{"formula": "alpha-quartz SiO2", "case": "P–H complex (P_Si–H_i), overall spin moment 1 μB when the defect charge is +1, 0 μB when it is 0, metastable arrangement when it is +1", "xc": "r2SCAN meta-GGA", "remark": "one charge is never the lowest (negative U); one vibration describes it poorly; such values missed their lab check", "effective phonon energy ħΩ in charge state +1, along the +1/0 configuration coordinate [meV]": 37, "Huang–Rhys factor S for relaxation in charge state 0 from the geometry of charge state +1": 43, "effective phonon energy ħΩ in charge state 0, along the +1/0 configuration coordinate [meV]": 87, "FWHM at 0 K of the luminescence from electron capture by a centre of charge +1 [eV]": 0.55}